Calculated properties

r²SCAN+rVV10 run on ScHo2Cs3Te6 in C2/m finished: formation energy from the elements = -1.59 eV atom⁻¹
r²SCAN+rVV10 run on Ag3I2Cl in P3m1 finished: electron effective mass = 0.26 m_0
r²SCAN+rVV10 run on InBiNa2Cl6 in R3 finished: closest Bi–Cl contact distance = 2.69 Å, closest Na–Cl contact distance = 2.74 Å, closest In–Cl contact distance = 3.09 Å
r2SCAN run on CdTiGeO5 in C2/c finished: atomic volume = 11.9 Å^3/atom